DFT results

Formula; Case; Functional; Remark; Result
initially bare cubic TaN(100) after substitution of 7.8 N per nm², each by 3 F; 0.77 nm² cell; r2SCAN+rVV10; "a rebuilt layer, which a real surface needn't reach; from a provisional projection; r2SCAN+rVV10's magnetism here may be an artefact; the slab may be too thin; the starting surface has a lower form"; "average Ta-N back-bond ICOHP before surface modification (bonds that stay intact, surface Ta that receives 1 added F) -3.85 eV; mean ICOHP of remaining tantalum–nitrogen back bonds after the modification at surface Ta attached to 1 added F -4.02 eV"
F-covered GaN(10-10) at a coverage of 12.2 F atoms/nm², starting from the clean surface; 0.99 nm² cell; r2SCAN+rVV10; "a rebuilt layer, which a real surface needn't reach; from a provisional projection"; "average Ga-N back-bond ICOHP before surface modification (bonds that stay intact, surface Ga that receives 1 added F) -5.90 eV; mean ICOHP of remaining gallium–nitrogen back bonds after the modification at surface Ga attached to 1 added F -6.27 eV"
F-covered TiN(100) at a coverage of 5.6 F atoms/nm², starting from the clean surface; 0.71 nm² cell; r2SCAN+rVV10; from a provisional projection; "average Ti-N back-bond ICOHP before surface modification (bonds that stay intact, surface Ti that receives 1 added F) -3.52 eV; mean ICOHP of remaining titanium–nitrogen back bonds after the modification at surface Ti attached to 1 added F -2.94 eV"
AlN(10-10) slab with 6.5 HCl per nm² adsorbed on its originally bare surface; 0.93 nm² cell; r2SCAN+rVV10; from a provisional projection; "average Al-N back-bond ICOHP before surface modification (bonds that stay intact, surface Al that receives 1 added Cl) -6.41 eV; mean ICOHP of remaining aluminum–nitrogen back bonds after the modification at surface Al attached to 1 added Cl -5.33 eV"
rearranged configuration of a-Si3N4 with surface NH2 and NH after HF adsorption at 6.9 molecules/nm²; 1.16 nm² cell; r2SCAN+rVV10; "a rebuilt layer, which a real surface needn't reach; from a provisional projection; one patch of a glass that a learned potential made"; "avg. ICOHP(Si–N) before modification (intact back bonds, lifted surface Si bound to 2 added F) -7.85 eV; mean ICOHP after surface treatment for the intact silicon–nitrogen back bonds of a lifted surface Si attached to 2 added F -8.26 eV"